First-principles data

Q: What does r²SCAN+D3(BJ) give for C$_{18}$H$_{8}$N$_{4}$O$_{2}$ (space group C2/m) (at 4 GPa) (remark: doubtful)?
A: The electron effective mass is 1.57 m_e.

Task: estimate the SOGGA11 result for hexagonal gadolinium sesquioxide (+1.5% biaxial strain in the (10-10) plane, other dimensions held).
Answer: net magnetic moment μ 2.80 μB/atom